At the r2SCAN, averaged at 300 K level, trigonal SmBiO2S (P3m1) shows an average effective mass of holes of 0.82 m0. At the DFT-r2SCAN level, BaAl2O4 (R3) shows a formation energy from the elements of -3.26 eV atom⁻¹. Experimentally, BaAl2O4 (P63) has a formation enthalpy of -557.88 kcal/mol (298 K).